Calculated properties

| compound | space group | method | result |
|---|---|---|---|
| BiLuSi2O7 | C2, monoclinic | rVV10 | harmonic mean of the directional hole effective masses 1.262 m0 |
| CsNbCl6 (caesium hexachloroniobate(V)) | F-43m, cubic | r2SCAN | Hill-averaged Poisson ratio 0.331; polycrystalline P-wave velocity 1.943 km s⁻¹; isotropic aggregate V_S 0.977 km s⁻¹; elastic Debye temperature θ_D 100.0 K |